| crystal | symmetry | case | functional | remark | result |
|---|---|---|---|---|---|
| tantalum nitride (TaN) | P-62m | vacancy-mediated migration of Cd, Ta sublattice, paired with V_Ta, rich limits at the elemental references or the onset of spontaneous vacancy formation, other compounds not considered | PBEsol on r2SCAN geometries | the same calculation in r2SCAN missed its lab check; may not be converged with the cell's size; diffusion in real samples may be far faster | E_a for diffusion, equilibrium c_v, Ta-rich 7.68 eV; E_a for diffusion, equilibrium c_v, N-rich 4.99 eV |
| reactant complex of the gas-phase protolysis Ir(acac)3 + CH3OH → Ir(CH3O)(acac)2 + Hacac | - | singlet; Hacac: acetylacetone (enol), acac: acetylacetonate | r2SCAN-D4//ωB97X-D3(BJ) | not checked against measurements | H − H(separated reactants) at 298 K -35.8 kJ mol⁻¹ |
| unsupported 6-cation-layer slab model of the rutile (P42/mnm) TiO2 (110) surface | - | (2×1) surface supercell, unpassivated, 1 Ba_Ti + 1 V_O per 38 Å², dopants in the top cation layer | r2SCAN+rVV10 | not checked against measurements; the k-mesh can miss a band edge | ionization energy of the surface near the dopants 6.37 eV; ionization energy at the surface far from the dopants 7.65 eV; χ (dopant-side surface) 4.14 eV; electron affinity E_ea of the film face away from the dopants 5.42 eV; calculated band gap (counting any surface states) 2.23 eV |
| diffusion of the Al self-interstitial along the (10-14) twin boundary in corundum Al2O3 | - | charge +3 | PBEsol | the same calculation in r2SCAN missed its lab check; no finite-size charge correction; the two grains differ in potential | migration energy barrier in the [-12-10] direction 2.30 eV; migration energy barrier in the [-2021] direction 1.87 eV; lowest-direction migration energy relative to bulk 0.52 eV |
| the reaction MoH2Cp2* → MoH2(cyclo[CCHCHCHCH])(Cp)* + H* on Mo/N-terminated β-Mo2N(001) | - | - | RPBE//rev-vdW-DF2 | an adsorbate's ring lies on the surface, and has nearly left its metal; it probably has a faster way to split | forward barrier E_a,fwd, referenced to the adsorbed reactant 0.65 eV |
| cristobalite-like germanium diselenide | I-42d | substitutional C on the Se site | DD-RSH-CAM | a charge may not be stable | (2+/+) double donor level above the valence band 0.24 eV; (2+/+) double donor level below the conduction band 2.61 eV |
| silicon-I | - | Bi–Si complex (Bi_Si–Si_i), net spin moment: 0 μB for charge +3, 1 μB for charge +2 | HISS | one charge is never the lowest (negative U); the pair isn't bound at some charges; such values missed their lab check | E_rel (q = +3, from the q = +2 geometry) 0.38 eV; Huang–Rhys S of the final charge state +3 after a vertical transition at the geometry of charge state +2 20; effective phonon energy ħΩ in charge state +3, along the +3/+2 configuration coordinate 19 meV; E_rel (q = +2, from the q = +3 geometry) 0.25 eV; Huang–Rhys S of the final charge state +2 after a vertical transition at the geometry of charge state +3 12; effective phonon energy ħΩ in charge state +2, along the +3/+2 configuration coordinate 20 meV |
| clean W(110) | - | Cl atom (in Cl2Ti; bonded to Ti, and to W of the surface; one of 2 alike) of the adsorbed product of the step TiCl3* → TiCl2* + Cl* (earlier: TiCl4 dissociates at its bond to Cl), surface coverage 0.88 nm⁻² | RPBE ΔSCF on r2SCAN+rVV10 geometries | not checked against measurements; the product may have lower forms | BE(Cl 2p3/2) + Φ(adsorbate-free surface) − BE(Cl 2p3/2, Cl bonded to Ti in TiCl4 gas) -2.29 eV |
| COH/RuAl(110) with mixed Al/Ru termination | - | - | rev-vdW-DF2 | - | Bader net charge Q_ads -0.52 e; ΔΦ upon adsorption (1 adsorbate per 1.01 nm²) -0.24 eV; wavenumber of the stiffest harmonic adsorbate mode 3493 1/cm |
| metathesis reaction NbF5 + BBr3 → NbBrF4 + BBr2F in the gas phase | - | - | transition-state theory with Eckart tunneling on ωB97M-V//ωB97X-D3(BJ) | not checked against measurements; overstated, as the saddle lies below the reactants | log₁₀ of the rate coefficient in cm³ molecule⁻¹ s⁻¹ at 100 °C in the high-pressure limit -14.4; log₁₀ of the rate coefficient in cm³ molecule⁻¹ s⁻¹ at 200 °C in the high-pressure limit -14.5; log₁₀ of the rate coefficient in cm³ molecule⁻¹ s⁻¹ at 300 °C in the high-pressure limit -14.5; log₁₀ of the rate coefficient in cm³ molecule⁻¹ s⁻¹ at 400 °C in the high-pressure limit -14.5 |
| reaction HfH(Cp)* → Hf(Cp)* + H* on Hf/N-terminated HfN(100) | - | - | harmonic transition-state theory on r2SCAN+rVV10//rev-vdW-DF2 | the same calculation in rev-vdW-DF2 missed its lab check on barriers | log10(k_f/s⁻¹) at 200 °C 1.0; log10(k_f/s⁻¹) at 300 °C 3.2; log10(k_f/s⁻¹) at 400 °C 4.8; base-10 logarithm of the per-site reverse rate constant in s⁻¹ at 300 °C and unit coverages 9.0 |
| Pb-substituted ZnO (P63mc, Zn-site dopant fraction 6.25%, dopant concentration 2.6×10²¹ cm⁻³) | - | neutral dopants on a regular lattice, r2SCAN cell of the dopant-free crystal, SOC off | r²SCAN | not checked against measurements | calculated in-gap impurity band centroid above the valence band edge 0.52 eV; calculated minimum energy E_min of the impurity-derived gap states (vs. VBM) 0.00 eV; calculated in-gap impurity band maximum above the valence band edge 0.71 eV; in-gap impurity band filling 100 %; Pb contribution to the impurity band in the band gap 21 %; contribution from the neighbours of Pb to the impurity band in the band gap 54 % |
| gaseous MoCl(OEt) | - | name: chloro(ethoxo)molybdenum | G0W0@ωB97X-D3(BJ)//ωB97X-D3(BJ) | not checked against measurements | IE of occupied level 1, numbered from the top with degenerate levels merged 7.9 eV; IE of occupied level 2, numbered from the top with degenerate levels merged 8.3 eV; IE of occupied level 3, numbered from the top with degenerate levels merged 9.1 eV; IE of occupied level 4, numbered from the top with degenerate levels merged 10.8 eV; IE of occupied level 5, numbered from the top with degenerate levels merged 11.1 eV; IE of occupied level 6, numbered from the top with degenerate levels merged 11.2 eV |
| clean diamond C(100)(2×1), symmetric-dimer reconstruction | - | surface C atom (bonded to 3 C, and to C of the adsorbate; 0.1 Å above the adsorbate-free surface's top heavy atom; one of 3 alike) beside intact adsorbed acetylacetone (enol), surface coverage 0.99 nm⁻² | PBEsol ΔSCF on r2SCAN+rVV10 geometries | at best metastable, as a reacted form is lower | C 1s core-level binding energy (CLBE, from the surface's pre-adsorption vacuum level, aligned to one measured peak) 290.54 eV; C 1s chemical shift referenced to the substrate's own C 1s line -0.52 eV |
| In-Zn-O in the amorphous phase (In:Zn at. ratio 1:5) | - | Zn atom (bonded to 4 O; 3.05 Å from the defect) at interstitial H (charge -1; as a hydroxyl; nearest metals Zn at 2.4 Å, Zn at 2.5 Å, Zn at 2.7 Å, Zn at 2.8 Å and In at 2.8 Å) | r²SCAN | such values missed their lab check; a learned potential made the glass; it may ionize in a larger cell; metals trap two of the electrons, and in HSE06 such forms are almost never as stable as charge +1; includes a lasting rearrangement of the glass | C_Q(⁶⁷Zn) -27.6 MHz; EFG tensor asymmetry 0.09 |
| interstitial F at the coincidence interface of Si-terminated CoSi2(111) with bcc Ta(110) | - | lowest-energy interstitial site, 1 solute atom per 1.22 nm², 5:8 surface-cell match, 24.7° rotation, Ta strains of 0.5% and -1.5% | r²SCAN | not checked against measurements; an idealized interface, with no sites tried inside the Ta | segregation energy from its most stable form, which pushes one Co off its site into an interstice, in bulk CoSi2 (negative if bound) -1.15 eV |